Relaxed structures from a DFT study of the aqueous cleavage of the Nb-N bond of NbO(OH)2-NHNbO(OH)2 (a cluster model of the oxidised surface of a nitride of Nb) by water; 3 further explicit waters, hydrolysis

They can include metastable forms and fragments. Learned potentials proposed many of the starting structures.

The products' complex (13 H, 1 N, 2 Nb and 10 O atoms, singlet), relaxed in B3LYP-D4 in a continuum of water:
26
pbc="F F F"
O -0.9 2.263 -2.743
Nb -0.977 1.465 -1.205
O -2.849 1.838 -0.74
O -1.169 -0.452 -1.708
N -0.64 3.422 -0.002
Nb 1.65 -2.177 0.917
O -0.207 -2.505 -0.394
O 2.114 -1.114 -0.597
O 3.382 -2.239 1.791
O -1.058 0.581 1.028
O 0.68 -1.249 2.043
O 1.383 -4.12 1.061
O 0.97 1.263 -0.751
H -3.224 1.825 0.153
H -1.219 -0.68 -2.65
H 3.539 -1.943 2.7
H -0.664 3.231 1.004
H -0.384 -0.055 1.38
H -0.955 -2.949 0.034
H -1.915 0.236 1.32
H -1.358 4.127 -0.185
H 1.696 -0.205 -0.697
H 1.595 1.905 -1.122
H 0.828 -4.615 0.44
H 0.266 3.858 -0.194
H -0.584 -1.71 -0.882

The reactants' complex (13 H, 1 N, 2 Nb and 10 O atoms, singlet), relaxed in B3LYP-D4 in a continuum of water:
26
pbc="F F F"
O 0.796 -2.714 -2.128
Nb 1.137 -1.968 -0.598
O 1.53 -3.582 0.441
O -0.833 -2.112 0.359
N 0.152 -0.023 -1.024
Nb -0.377 1.679 0.33
O 0.53 2.823 -0.972
O -1.538 2.982 1.215
O -1.696 0.191 0.849
O 1.629 -1.055 1.609
O 0.902 1.516 1.521
O -2.113 1.887 -1.449
O 2.862 -1.182 -1.007
H 1.576 -3.543 1.409
H -0.896 -2.725 1.107
H 0.744 0.377 -1.759
H 0.203 2.989 -1.868
H 2.538 -1.195 1.912
H -1.26 -1.21 0.642
H -2.237 0.367 1.634
H -0.72 -0.265 -1.507
H -2.427 3.18 0.881
H -2.306 2.79 -1.748
H -2.971 1.514 -1.192
H 1.458 -0.082 1.688
H 3.318 -0.64 -0.343
